Simulation summary

Q: What does rev-vdW-DF2 give for GeSiC2 [#160]?
A: The density of electronic states g(E) within roughly 0.2 eV on either side of the Fermi level is 0.173 states/eV per atom.